{"compound": "h-BN", "space_group": "P6₃/mmc, No. 194", "system": "defect pair of a magnesium-on-boron substitution and boron on the nitrogen site, at the measured lattice, charge -1, atom: B with 3 B at 1.62 to 1.87 Å, part of the defect", "method": "r²SCAN", "remark": "leaves out electrons in basins with no nucleus", "QTAIM atomic charge of B in the ground state [e]": -0.10, "defect-induced change in the Bader charge on boron [e]": -2.32}